Within DD-r2SCAN, substitutional technetium on the silicon site in β-N4Si3 (overall spin moment 0 μB when the defect charge is -1, 1 μB when it is -2) is found to have a mass-weighted displacement ΔQ between the charge states (-1/-2) of 2.15 amu^½ Å and a largest displacement of an atom between the charge states (-1/-2) of 0.21 Å.
Interstitial Cu in alpha-Al2O3 (space group R-3c) (net spin 1 μB at charge 0 and 0 μB at charge -1, in a metastable form at charge 0) was studied in HISS (remark: one charge is never the lowest (negative U)), where its mass-weighted displacement ΔQ between the charge states (0/-1) equals 4.24 amu^½ Å and its largest displacement of an atom between the charge states (0/-1) equals 0.63 Å.
Substitutional beryllium on the aluminum site complexed with hydrogen in an interstitial position in wurtzite AlN (overall spin moment 1 μB when the defect charge is -1, 0 μB when it is -2) was studied in DFT-HSE06 (remark: one charge is never the lowest (negative U); the pair isn't bound at some charges), where its mass-weighted displacement ΔQ between the charge states (-1/-2) equals 1.47 amu^½ Å and its largest displacement of an atom between the charge states (-1/-2) equals 0.32 Å.
Within DFT-r2SCAN, a phosphorus antisite on the indium site in ZB InP (total spin moment of 1 μB in the +1 charge state and 0 μB in the 0 charge state, with a metastable structure in the 0 charge state) is found to have a mass-weighted displacement ΔQ between the charge states (+1/0) of 2.32 amu^½ Å and a largest displacement of an atom between the charge states (+1/0) of 0.14 Å.
Rh on Ti's site in rutile TiO2 (space group P42/mnm) (net spin 3 μB at charge +2 and 2 μB at charge +1) was studied in DD-r2SCAN (remark: depends on the cell's size), where its mass-weighted displacement ΔQ between the charge states (+2/+1) equals 3.55 amu^½ Å and its largest displacement of an atom between the charge states (+2/+1) equals 0.16 Å.
Within DFT-HSE06, substitutional scandium on the yttrium site in cubic O3Y2 (Y site in a shell of 6 O, mean radius 2.28 Å, charge states +1 and 0 with net moments of 1 μB and 0 μB respectively) is found to have a mass-weighted displacement ΔQ between the charge states (+1/0) of 2.67 amu^½ Å and a largest displacement of an atom between the charge states (+1/0) of 0.19 Å.
Within DFT-HSE06, near-interfacial O_i defect in an a-ZrO2/a-Al2O3 stack (5.1 Å from interface 2 in a-Al2O3, bonded to 2 O for q = +2 and to 3 Al for q = -2) (remark: one site in one model; a metastable level; the defect moves or rebonds away from this site; this method missed its lab check; includes rebonding) is found to have a mass-weighted displacement ΔQ between the charge states (0/-1) of 6.1 amu^½ Å.
Within DD-r2SCAN, interstitial Ta in wurtzite GaN (space group P63mc) (net spin 1 μB at charge +4 and 0 μB at charge +3, in a metastable form at charge +4) (remark: the same atoms are lower as another defect; an unsure charge correction) is found to have a mass-weighted displacement ΔQ between the charge states (+4/+3) of 2.65 amu^½ Å and a largest displacement of an atom between the charge states (+4/+3) of 0.15 Å.
Within HISS, Fe on Si's site in Si2N2O (space group Cmc21) (net spin 5 μB at charge -1 and 4 μB at charge -2) is found to have a mass-weighted displacement ΔQ between the charge states (-1/-2) of 1.46 amu^½ Å and a largest displacement of an atom between the charge states (-1/-2) of 0.19 Å.
Within DFT-HSE06, near-interfacial O_i defect in an a-SiO2/a-InGaZnO4 stack (a-InGaZnO4, 4.7 Å from interface 1, neighbours 1 Ga + 1 In + 1 O at q = +2, 2 Ga + 2 In at q = -2) (remark: one site in one model; a metastable level; the glass itself may hold the carrier; includes a wider rearrangement of the stack; the defect moves or rebonds away from this site; not converged with the cell's size; this method missed its lab check; includes rebonding) is found to have a mass-weighted displacement ΔQ between the charge states (0/-1) of 17.9 amu^½ Å.
Fe on Ge's site in rutile GeO2 (space group P42/mnm) (net spin 2 μB at charge 0 and 3 μB at charge -1, in a metastable form at charge -1) was studied in DD-r2SCAN (remark: a lower electronic state was found), where its mass-weighted displacement ΔQ between the charge states (0/-1) equals 1.28 amu^½ Å and its largest displacement of an atom between the charge states (0/-1) equals 0.14 Å.
Vanadium (V, which isn't a vacancy) on Si's site next to a vacancy of Si in 4H-SiC (space group P63mc) (on the hexagonal site of Si and the quasi-cubic site of Si, net spin 1 μB at charge -2 and 0 μB at charge -3) was studied in DD-r2SCAN (remark: the spin is unsure; may be a broken-symmetry spin state), where its mass-weighted displacement ΔQ between the charge states (-2/-3) equals 1.02 amu^½ Å and its largest displacement of an atom between the charge states (-2/-3) equals 0.11 Å.
Nickel in an interstitial position in monoclinic HfO2 (overall spin moment 0 μB when the defect charge is +2, 1 μB when it is +1) was studied in DFT-r2SCAN, where its mass-weighted displacement ΔQ between the charge states (+2/+1) equals 2.06 amu^½ Å and its largest displacement of an atom between the charge states (+2/+1) equals 0.13 Å.
Substitutional oxygen on the arsenic site in zinc-blende AlAs (space group F-43m, cubic) (overall spin moment 0 μB when the defect charge is +1, 1 μB when it is 0) was studied in DD-r2SCAN, where its mass-weighted displacement ΔQ between the charge states (+1/0) equals 2.89 amu^½ Å and its largest displacement of an atom between the charge states (+1/0) equals 0.50 Å.
Substitutional zirconium on the silicon site complexed with hydrogen in an interstitial position in low quartz (O2Si) (total spin moment of 1 μB in the 0 charge state and 0 μB in the -1 charge state, with a metastable structure in the 0 charge state) was studied in DFT-HSE06 (remark: one charge is never the lowest (negative U)), where its mass-weighted displacement ΔQ between the charge states (0/-1) equals 4.23 amu^½ Å and its largest displacement of an atom between the charge states (0/-1) equals 1.05 Å.
Within DFT-HSE06, interstitial O near the interface of orthorhombic Hf0.5Zr0.5O2(100) on amorphous Al2O3 (0.6 Å into the orthorhombic Hf0.5Zr0.5O2 from interface 1, bonded to 1 Hf + 1 O + 1 Zr at charge 0, bonded to 2 Al + 1 Hf + 1 Zr at charge -2) (remark: one site in one model; a metastable level; the defect moves or rebonds away from this site; this method missed its lab check; includes rebonding) is found to have a mass-weighted displacement ΔQ between the charge states (0/-1) of 11.2 amu^½ Å.
Within HISS, Cl on C's site in C (space group Fd-3m) (net spin 2 μB at charge -1 and 1 μB at charge -2) is found to have a mass-weighted displacement ΔQ between the charge states (-1/-2) of 0.56 amu^½ Å and a largest displacement of an atom between the charge states (-1/-2) of 0.07 Å.
Within DFT-r2SCAN, bismuth at a substitutional site complexed with oxygen in an interstitial position in diamond-cubic Ge (overall spin moment 1 μB when the defect charge is 0, 0 μB when it is -1) (remark: one charge is never the lowest (negative U); the pair isn't bound at some charges) is found to have a mass-weighted displacement ΔQ between the charge states (0/-1) of 4.67 amu^½ Å and a largest displacement of an atom between the charge states (0/-1) of 0.43 Å.
Within HISS, substitutional gold on the zirconium site in monoclinic O2Zr (space group P21/c, monoclinic) (total spin moment of 1 μB in the +2 charge state and 0 μB in the +1 charge state, with a metastable structure in the +1 charge state) is found to have a mass-weighted displacement ΔQ between the charge states (+2/+1) of 2.57 amu^½ Å and a largest displacement of an atom between the charge states (+2/+1) of 0.14 Å.
Within HISS, substitutional nitrogen on the oxygen site in hafnon (HfO4Si) (overall spin moment 0 μB when the defect charge is +1, 1 μB when it is 0) (remark: one charge is never the lowest (negative U); the same atoms are lower as another defect; the spin is unsure) is found to have a mass-weighted displacement ΔQ between the charge states (+1/0) of 6.01 amu^½ Å and a largest displacement of an atom between the charge states (+1/0) of 0.90 Å.
Within DFT-HSE06, an O vacancy near the interface of Al2O3 on In-terminated InAs(001) (3.2 Å into the amorphous Al2O3 from interface 2, the lower cation-terminated (001) face of InAs against Al2O3, at a site bonded to 3 Al) (remark: one site in one model; one charge is only metastable; a nearby site is lower; a lower state of another sort isn't counted; this method missed its lab check; includes rebonding) is found to have a mass-weighted displacement ΔQ between the charge states (+1/0) of 15.3 amu^½ Å.
C on Si's site near the interface of nitrided SiO2 on the polar faces of 4H-SiC (0.9 Å into the amorphous SiO2 from interface 2, the C face, (000-1), of 4H-SiC against nitrided SiO2, at a site bonded to 1 C + 3 O) was studied in DFT-HSE06 (remark: one site in one model; a metastable level; includes a wider rearrangement of the stack; its depth differs with its charge; this method missed its lab check; includes rebonding), where its mass-weighted displacement ΔQ between the charge states (-1/-2) equals 18.4 amu^½ Å.
Ga_Hf near the a-HfO2/a-InGaZn4O7 interface (distance to interface 2 = 2.1 Å, in a-HfO2, O coordination number 8) was studied in DFT-HSE06 (remark: one site in one model; a metastable level; involves a charge at which the stack's own anions bond to each other; this method missed its lab check; includes rebonding), where its mass-weighted displacement ΔQ between the charge states (+1/0) equals 9.0 amu^½ Å.
Zn_Hf near the a-HfO2/a-In3GaZn2O8 interface (distance to interface 1 = 5.4 Å, in a-HfO2, O coordination number 6) was studied in DFT-HSE06 (remark: one site in one model; involves a charge at which the stack's own anions bond to each other; this method missed its lab check; includes rebonding), where its mass-weighted displacement ΔQ between the charge states (0/-2) equals 13.9 amu^½ Å.
Within DD-r2SCAN, a gallium antisite on the phosphorus site in zinc-blende GaP (space group F-43m, cubic) (overall spin moment 3 μB when the defect charge is +1, 2 μB when it is 0) (remark: the spin is unsure) is found to have a mass-weighted displacement ΔQ between the charge states (+1/0) of 2.25 amu^½ Å and a largest displacement of an atom between the charge states (+1/0) of 0.10 Å.
Co on B's site in BN (space group F-43m) (net spin 1 μB at charge +1 and 2 μB at charge 0) was studied in DFT-r2SCAN, where its mass-weighted displacement ΔQ between the charge states (+1/0) equals 0.89 amu^½ Å and its largest displacement of an atom between the charge states (+1/0) equals 0.07 Å.
Substitutional phosphorus on the oxygen site in B4 OZn (overall spin moment 0 μB when the defect charge is +1, 1 μB when it is 0) was studied in HISS (remark: one charge is never the lowest (negative U)), where its mass-weighted displacement ΔQ between the charge states (+1/0) equals 9.02 amu^½ Å and its largest displacement of an atom between the charge states (+1/0) equals 1.02 Å.
Within HISS, a vacancy of O next to a vacancy of Zr in HfZrO4 (space group Pc) (on the O site with 1 Hf + 2 Zr neighbours at a mean 2.11 Å, net spin 1 μB at charge -1 and 0 μB at charge -2) (remark: one charge is never the lowest (negative U)) is found to have a mass-weighted displacement ΔQ between the charge states (-1/-2) of 3.50 amu^½ Å and a largest displacement of an atom between the charge states (-1/-2) of 0.24 Å.
Platinum at a substitutional site complexed with oxygen in an interstitial position in c-Si (overall spin moment 1 μB when the defect charge is +1, 0 μB when it is 0) was studied in HISS, where its mass-weighted displacement ΔQ between the charge states (+1/0) equals 1.74 amu^½ Å and its largest displacement of an atom between the charge states (+1/0) equals 0.10 Å.
Within HISS, substitutional zirconium on the scandium site in bixbyite O3Sc2 (Sc site in a shell of 6 O, mean radius 2.12 Å, charge states 0 and -1 with net moments of 1 μB and 0 μB respectively) (remark: one charge is never the lowest (negative U)) is found to have a mass-weighted displacement ΔQ between the charge states (0/-1) of 2.01 amu^½ Å and a largest displacement of an atom between the charge states (0/-1) of 0.13 Å.
Within DFT-HSE06, interstitial H near the interface of Al2O3 on cation-terminated In0.5Ga0.5As(001) (7.3 Å into the In0.5Ga0.5As from interface 1, the upper cation-terminated (001) face of In0.5Ga0.5As against Al2O3, bonded to 1 As at charge +1, bonded to 1 Ga at charge -1) (remark: one site in one model; one charge is only metastable; this method missed its lab check; includes rebonding) is found to have a mass-weighted displacement ΔQ between the charge states (+1/-1) of 11.8 amu^½ Å.
Within DFT-HSE06, substitutional technetium on the magnesium site in MgO (space group Fm-3m, cubic) (overall spin moment 2 μB when the defect charge is +3, 3 μB when it is +2) is found to have a mass-weighted displacement ΔQ between the charge states (+3/+2) of 1.02 amu^½ Å and a largest displacement of an atom between the charge states (+3/+2) of 0.09 Å.